Calculated properties

## AlH2(iPr-amd) adsorbed on Al/Cu-terminated θ-CuAl2(101), iPr-amd: N,N'-diisopropylacetamidinate
detailed balance with unit sticking on optB88-vdW//rev-vdW-DF2 results
remark: the same calculation in rev-vdW-DF2 missed its lab check on binding energies
log10 of the desorption rate constant in s⁻¹ (200 °C): 4.8
log10 of the desorption rate constant in s⁻¹ (300 °C): 7.2
log10 of the desorption rate constant in s⁻¹ (400 °C): 9.0